DFT results

At the BEEF-vdW level, orthorhombic MgSiPSb (I212121) shows a formation energy per atom of -0.18 eV atom⁻¹. At the DFT (PBEsol) level, orthorhombic Cd4SnTe5 (Immm) shows a formation energy per atom of -0.29 eV atom⁻¹.